crystal	method	remark	result
single Bi adatom at an A step (with a square microfacet) of Ru(0001)	transition-state theory on RPBE with PBEsol's prefactor	the same calculation in r2SCAN+rVV10 missed its lab check on barriers; only a scale, as the barrier is under 3 kT	terrace site-to-site jump frequency per path at 250 °C 7e+10 s⁻¹; terrace site-to-site jump frequency per path at 400 °C 1.3e+11 s⁻¹
single Ir adatom at a B step (with a triangular microfacet) of fcc Co(111)	transition-state theory on RPBE	the same calculation in r2SCAN+rVV10 missed its lab check on barriers; the adatom is metastable, as it's lower once it enters or rearranges the surface; only a scale, as the barrier is under 3 kT	terrace site-to-site jump frequency per path at 250 °C 9.5e+10 s⁻¹; terrace site-to-site jump frequency per path at 400 °C 1.8e+11 s⁻¹
one adsorbed Al atom at a B-type step (triangular microfacet) of Al(111) with an alternating Al–Ag step edge	transition-state theory on RPBE with r2SCAN+rVV10's prefactor	the same calculation in r2SCAN+rVV10 missed its lab check on barriers; the adatom is metastable, as it's lower once it enters or rearranges the surface; the added element's arrangement is assumed; only a scale, as the barrier is under 3 kT	terrace site-to-site jump frequency per path at 250 °C 1.4e+11 s⁻¹; terrace site-to-site jump frequency per path at 400 °C 2.6e+11 s⁻¹
a single Sn adatom at a B step (with a triangular microfacet) of Pd(111)	transition-state theory on RPBE with PBEsol's prefactor	the same calculation in r2SCAN+rVV10 missed its lab check on barriers; the slab's magnetism may be an artefact; only a scale, as the barrier is under 3 kT	terrace site-to-site jump frequency per path at 250 °C 1.2e+11 s⁻¹; terrace site-to-site jump frequency per path at 400 °C 2.1e+11 s⁻¹
single Au atom adsorbed at the B step edge (triangular microfacet) of Pt(111)	transition-state theory on r2SCAN+rVV10 with PBEsol's prefactor	this method missed its lab check on barriers; the slab's magnetism may be an artefact	terrace site-to-site jump frequency per path at 25 °C 2.8e+09 s⁻¹; terrace site-to-site jump frequency per path at 100 °C 9.6e+09 s⁻¹; terrace site-to-site jump frequency per path at 250 °C 3.9e+10 s⁻¹
single Sb adatom at an A step (with a square microfacet) of Au(111)	transition-state theory on RPBE with r2SCAN+rVV10's prefactor	the same calculation in r2SCAN+rVV10 missed its lab check on barriers; only a scale, as the barrier is under 3 kT	terrace site-to-site jump frequency per path at 250 °C 1.6e+11 s⁻¹; terrace site-to-site jump frequency per path at 400 °C 3e+11 s⁻¹
single Co adatom at an A step (with a square microfacet) of Ag(111)	transition-state theory on RPBE with r2SCAN+rVV10's prefactor	the same calculation in r2SCAN+rVV10 missed its lab check on barriers; only a scale, as the barrier is under 3 kT	terrace site-to-site jump frequency per path at 25 °C 2.3e+11 s⁻¹; terrace site-to-site jump frequency per path at 100 °C 3.6e+11 s⁻¹; terrace site-to-site jump frequency per path at 250 °C 5.9e+11 s⁻¹; terrace site-to-site jump frequency per path at 400 °C 7.9e+11 s⁻¹